DFT results

[r2SCAN meta-GGA] Ga-doped (10-11)[1-210] symmetric tilt GB in hcp Ru, area per solute atom of 0.66 nm² (remark: not checked against measurements): energy change on moving the solute from a substitutional site in bulk Ru to its most stable site on either fracture surface = -1.63 eV